First-principles data

Formula  Symmetry  Method  Total magnetic moment per atom [Bohr magnetons per atom]
AgGaAl  F-43m  r²SCAN  0.00
CsGaSb2  Pna2_1  r2SCAN+rVV10  0.00
TlPO3  P2_12_12_1  r²SCAN  0.00
cubic SrF2  Fm-3m  r2SCAN+rVV10  0.00
TlCo2Te2  Cmmm  r²SCAN  0.00
ThScRu4  F-43m  r²SCAN  0.00
CaBi2  Cmcm  rev-vdW-DF2  0.00
CsLiSi2Te3  R3c  r²SCAN  0.00
AcBi2  P21/c  r2SCAN+rVV10  0.00
CaAlZr6N8  P3m1  GGA-PBEsol  0.00
Ni3Hf7S14  P-3  r²SCAN  0.00
Li3BaYMg2Sb4  P3m1  r²SCAN  0.00